First-principles data

formula, method, remark, λe-ph, "transport e-ph coupling strength in the a direction, λtr,a", λtr along the c axis, ω_log [meV]
gamma-titanium aluminide, PBEsol, not checked against measurements, 0.425, 0.405, 0.703, 20.9